DFT results

With PET-OMAD-S+D3(BJ) (machine-learned potential), we obtain for monoclinic Cd1 Mg1 Se1 Te3 Zn2 (space group Pm, No. 6) a ΔHf of -0.46 eV per atom.
Calculations on diaspore (HAlO2) with SevenNet-0 (machine-learned potential) yield a ΔHf of -2.35 eV per atom. Measurements on HAlO2 (Pnma) find a formation enthalpy of -2000 kJ/mol for Al2O3(H2O) (diaspore, 298 K).
With PBE+D4, we obtain for monoclinic Bi1 S3 Sb3 Se2 Te1 (space group Cm, No. 8) a ΔHf of -0.28 eV per atom.
With WC, we obtain for hexagonal As4 Be3 La1 Y1 (space group P-6m2, No. 187) a ΔHf of -0.48 eV per atom.
With DFT (PBEsol), we obtain for orthorhombic Ge4 Si1 Sn1 (space group Imm2, No. 44) a ΔHf of 0.06 eV per atom.
Calculations on rhombohedral Al2 Nb1 Ru4 Ti1 (space group R-3m, No. 166) with DFT (r2SCAN) (remark: doubtful: it includes the strain energy of another functional's geometry) yield a ΔHf of -0.77 eV per atom.
With DFT (PBE), we obtain for cubic Cu1 In2 S4 (space group Fd-3m, No. 227) (remark: doubtful: it includes the strain energy of another functional's geometry) a ΔHf of -0.41 eV per atom.
Calculations on orthorhombic Al1 Cl2 Cr1 O2 (space group Pmm2, No. 25) with rev-vdW-DF2 yield a ΔHf of -2.14 eV per atom.
Calculations on trigonal Al1 As1 Ga2 Sb2 (space group P3m1, No. 156) with SevenNet-l3i5 (machine-learned potential) yield a ΔHf of -0.20 eV per atom.
With PET-MAD-S 1.6 (machine-learned potential), we obtain for TiTa2NbC4 (space group Cmmm) a ΔHf of -0.83 eV per atom.
Calculations on Ta2NbC3 (space group Immm) with DFT (LDA) (remark: doubtful: it includes the strain energy of another functional's geometry) yield a ΔHf of -0.66 eV per atom.
With SevenNet-0 (machine-learned potential), we obtain for YSc4Ga2N7 (space group Cm) a ΔHf of -1.36 eV per atom.